Computed values

Calculations on neutral hydrogen at an interstitial site in fcc Mg (supercell size: 36 atoms, reference: pure elements) with vdW-DF2 (remark: doubtful: it includes the strain energy of another functional's geometry) yield a formation energy of -0.12 eV.